[r²SCAN] hexagonal KCdP in P6_3/mmc, #194: magnetization M = 0.00 μB/atom
[r²SCAN] hexagonal U5Ga3N in P6_3/mcm, #193: maximum on-site magnetic moment = 2.31 μ_B, saturation magnetization = 0.19 T, absolute spin polarisation at the Fermi level = 35 %, energy gain of the FM state over the most stable alternative spin configuration = -17 meV per magnetic atom
[r2SCAN+rVV10] orthorhombic RbPbBr3 in Cmcm, #63: atomic volume = 35.5 Å^3/atom
[r²SCAN] monoclinic Na5Rh2RuO8 in C2/m, #12: atomic volume = 10.9 Å^3/atom
[r2SCAN+rVV10] rhombohedral AgNbCl6 in R-3, #148: heat of formation = -1.35 eV atom⁻¹
[HSE06] rhombohedral KZrAsS in R3m, #160: magnetization M = 0.00 μB/atom
[r2SCAN+rVV10] tetragonal Ce2CdN2Se2 in P4_2/nmc, #137: atomic volume = 20.6 Å^3/atom
[r²SCAN] orthorhombic Er7Os2Po2 in Imm2, #44 (remark: 4f levels left out): computed bandgap = 0.00 eV
[r²SCAN] trigonal Hf2N2Te in P-3m1, #164: magnetization M = 0.00 μB/atom
[r2SCAN+rVV10] RbCdBr3 in Pnma: atomic volume = 30.8 Å^3/atom
[r2SCAN+U] BaNi4O8 in P-3m1: magnetization M = 0.00 μB/atom
[r2SCAN+U] MgAlCrO4 in Imma: energy difference ΔE = E(AFM) − E(FM) with both states in the same structure = -19.0 meV per magnetic atom, change in E_AFM − EFM per 1% volume expansion = 1.78 meV per magnetic atom, excess volume ΔV/V of the FM configuration over the antiparallel configuration = 0.21 %, ferromagnetic moment size normalised to that in the antiparallel configuration = 1.01, percentage loss of antiferromagnetic stabilisation energy (vs FM) under 1% tensile volumetric strain = 9.4 %, E_↑↑ − E_↑↓ with the same cell and atomic positions for both spin configurations = 19 meV per magnetic atom
[r²SCAN] orthorhombic GdCoSi2 in Cmcm, #63: bulk modulus K = 128 GPa
[r²SCAN] PdTlPb6 in P4bm: atomic volume = 30.0 Å^3/atom
[r2SCAN+rVV10] orthorhombic AgCuSe in Pnma, #62: magnetization M = 0.00 μB/atom
[r2SCAN+rVV10] monoclinic FeTaO4 in P2/c, #13: maximum on-site magnetic moment = 3.91 μ_B, saturation magnetization = 0.00 T, energy gain of the FM state over the most stable alternative spin configuration = -26 meV per magnetic atom; vs observed: FeTaO4 (P42/mnm): ordered moment = 2.96 μB (for Fe, 77 K)
[r2SCAN+rVV10] hexagonal NaNbN2 in P6_3/mmc, #194: computed bandgap = 1.29 eV
[r2SCAN+rVV10] orthorhombic RbLiGd2S4 in Cmcm, #63: maximum on-site magnetic moment = 6.96 μ_B, saturation magnetization = 0.00 T, energy gain of the FM state over the most stable alternative spin configuration = -3 meV per magnetic atom
[r²SCAN] orthorhombic CrNiP in Pnma, #62: heat of formation = -0.61 eV atom⁻¹
[r²SCAN] Pr2CoAlO6 in C2/m, no spin: heat of formation = -3.03 eV atom⁻¹
[HSE06] rhombohedral KAsF6 in R-3, #148: computed direct gap Eg^dir = 8.15 eV
[r²SCAN] cubic LiMnC in F-43m, #216: magnetization M = 0.00 μB/atom
[r²SCAN] tetragonal Ti2FeSi2 in P4/mbm, #127: maximum on-site magnetic moment = 2.25 μ_B, saturation magnetization = 0.00 T, absolute spin polarisation at the Fermi level = 0.0 %, energy gain of the FM state over the most stable alternative spin configuration = -39.4 meV per magnetic atom
[PBE0] cubic CsBiF6 in Fm-3m, #225: computed direct gap Eg^dir = 6.79 eV, ρ = 3.02 g/cm³